formula	case	functional	remark	initial-state O 1s binding-energy shift (relative to its element's mean in the defect-free film) [eV]	initial-state O 1s binding-energy shift (relative to the same atom without the defect) [eV]
a-InGaZnO4	O atom (bonded to 1 In, 1 Ga and 1 Zn; 3.22 Å from the defect) at an O vacancy (charge +2; the missing O was bonded to 2 In and 2 Ga; nearest metals In at 2.2 Å, Ga at 2.3 Å, Ga at 2.4 Å, In at 2.7 Å and Ga at 3.3 Å)	r2SCAN	not checked against measurements; a learned potential made the glass; without the cell's charged background, about 0.2 eV higher per unit of positive charge; with the core hole its sign may differ	-0.16	0.13
amorphous In-Ga-Zn-O (In:Ga:Zn = 4:2:3)	O atom (bonded to 1 In, 1 Ga and 1 Zn; 2.96 Å from the defect) at an O vacancy (charge +2; the missing O was bonded to 2 In, 1 Ga and 1 Zn; nearest metals In at 2.1 Å, Zn at 2.3 Å, Ga at 2.5 Å, In at 2.7 Å and In at 3.4 Å)	r2SCAN	not checked against measurements; a learned potential made the glass; without the cell's charged background, about 0.2 eV higher per unit of positive charge; with the core hole its sign may differ	-0.30	-0.21
amorphous In-Ga-Zn-O (In:Ga:Zn = 5:1:6)	O atom (bonded to 2 In and 1 Ga; to 3 In without the defect; 3.32 Å from the defect) at interstitial H (charge +1; as a hydroxyl; nearest metals Zn at 2.4 Å, Zn at 2.4 Å, In at 2.6 Å, Ga at 2.7 Å and In at 2.9 Å)	r2SCAN	not checked against measurements; a learned potential made the glass; without the cell's charged background, about 0.2 eV higher per unit of positive charge; with the core hole its sign may differ	-0.29	0.23
amorphous In-Ga-Zn-O (In:Ga:Zn = 1:3:6)	O atom (bonded to 1 In and 3 Zn; 2.11 Å from the defect) at an O vacancy (charge +2; the missing O was bonded to 1 In and 3 Zn; nearest metals Zn at 2.2 Å, Zn at 2.2 Å, Zn at 2.3 Å, In at 2.4 Å and Zn at 3.0 Å)	r2SCAN	not checked against measurements; a learned potential made the glass; includes a lasting rearrangement of the glass; without the cell's charged background, about 0.2 eV higher per unit of positive charge; with the core hole its sign may differ	0.21	0.21
amorphous In-Ga-Zn-O (In:Ga:Zn = 2:1:2)	O atom (bonded to 2 In and 2 Zn; 3.92 Å from the defect) at interstitial H (charge +1; as a hydroxyl; nearest metals Zn at 2.5 Å, In at 2.6 Å, In at 2.7 Å, Zn at 2.9 Å and In at 3.1 Å)	r2SCAN	not checked against measurements; a learned potential made the glass; without the cell's charged background, about 0.2 eV higher per unit of positive charge; with the core hole its sign may differ	0.34	0.06
a-GaZnO (Ga:Zn = 2:1)	O atom (bonded to 1 Ga and 3 Zn; 3.39 Å from the defect) at an O vacancy (charge 0; the missing O was bonded to 3 Ga; nearest metals Ga at 1.4 Å, Ga at 2.2 Å, Ga at 2.8 Å, Zn at 3.3 Å and Ga at 3.3 Å)	r2SCAN	not checked against measurements; a learned potential made the glass; with the core hole its sign may differ	0.22	-0.19
amorphous Ga-Zn oxide (Ga:Zn = 5:1)	O atom (bonded to 2 Ga and 1 Zn; 3.15 Å from the defect) at interstitial H (charge -1; as a hydroxyl; nearest metals Ga at 2.3 Å, Ga at 2.3 Å, Zn at 3.0 Å, Ga at 3.0 Å and Ga at 3.1 Å)	r2SCAN	not checked against measurements; a learned potential made the glass; the structure isn't a minimum in HSE06; metals trap two of the electrons; without the cell's charged background, about 0.2 eV higher per unit of positive charge; with the core hole its sign may differ	0.21	0.15
amorphous In-Ga-Zn-O (In:Ga:Zn = 1:4:1)	O atom (bonded to 1 In, 1 Ga and 2 Zn; 3.96 Å from the defect) at an O vacancy holding one H (charge +1; as H on metal; the missing O was bonded to 1 In, 1 Ga and 1 Zn; nearest metals Ga at 1.9 Å, In at 2.1 Å, Zn at 2.2 Å, Ga at 3.5 Å and Zn at 3.6 Å)	r2SCAN	not checked against measurements; a learned potential made the glass; without the cell's charged background, about 0.2 eV higher per unit of positive charge; with the core hole its sign may differ	0.24	0.11
amorphous In-Ga-Zn-O (In:Ga:Zn = 2:1:3)	O atom (bonded to 1 In, 1 Ga and 2 Zn; 3.24 Å from the defect) at an O vacancy (charge 0; the missing O was bonded to 2 In and 1 Zn; nearest metals In at 1.7 Å, In at 2.2 Å, Zn at 2.4 Å, In at 3.0 Å and In at 3.1 Å)	r2SCAN	not checked against measurements; a learned potential made the glass; with the core hole its sign may differ	0.45	0.03
a-GaZnO (Ga:Zn = 1:1)	O atom (bonded to 3 Ga and 1 Zn; to 3 Ga without the defect; 3.84 Å from the defect) at an O vacancy (charge +2; the missing O was bonded to 2 Ga and 1 Zn; nearest metals Ga at 2.0 Å, Ga at 2.1 Å, Zn at 2.1 Å, Ga at 2.2 Å and Ga at 3.2 Å)	r2SCAN	not checked against measurements; a learned potential made the glass; includes a lasting rearrangement of the glass; without the cell's charged background, about 0.2 eV higher per unit of positive charge; with the core hole its sign may differ	0.80	0.41
a-InZnO (In:Zn = 1:2)	O atom (bonded to 3 In; 3.13 Å from the defect) at an O vacancy (charge +2; the missing O was bonded to 2 In and 2 Zn; nearest metals Zn at 2.2 Å, Zn at 2.7 Å, In at 2.8 Å, In at 3.0 Å and Zn at 3.1 Å)	r2SCAN	not checked against measurements; a learned potential made the glass; without the cell's charged background, about 0.2 eV higher per unit of positive charge; with the core hole its sign may differ	-0.20	-0.05
a-GaZnO (Ga:Zn = 1:2)	O atom (bonded to 4 Zn; 2.70 Å from the defect) at an O vacancy holding one H (charge +1; as H on metal; the missing O was bonded to 1 Ga and 3 Zn; nearest metals Zn at 1.7 Å, Zn at 2.3 Å, Zn at 2.5 Å, Zn at 2.6 Å and Ga at 3.3 Å)	r2SCAN	not checked against measurements; a learned potential made the glass; includes a lasting rearrangement of the glass; without the cell's charged background, about 0.2 eV higher per unit of positive charge; with the core hole its sign may differ	-0.21	0.14